DFT results

According to r2SCAN+rVV10, polar orthorhombic (Pca21) Hf0.5Zr0.5O2 with Tb on 6.25% of the cation sites and compensating vacancies on 1.56% of the O sites (stress-free, one quasi-random Hf15Zr15Tb2O63 cell, uniform polarization reversal through the tetragonal structure) has a mean travel of the anions relative to the cations of 0.535 Å and an effective charge of an anion over its travel of -1.96 e.